First-principles data

## bare tetragonal SrTiO3(001), TiO2-ended, ordered monolayer of the alcohol C12H26O (R-OH → RO* + H*, R = dodecyl, H* on a surface anion), grafting density 3.3 molecules/nm², 1 per simulation cell
rev-vdW-DF2 results
remark: this kind of calculation missed its lab check; such tilts were far too large
tilt of the tails from the surface normal: 55 degrees